compound	space group	case	theory	electron affinity [eV]
rhombohedral AgGaNBr	#160	(11-20)-oriented surface, 10.0 Å slab	HSE06	5.37
orthorhombic In2NP	#31	(100)-oriented surface, 5.7 Å slab	PBEsol	4.46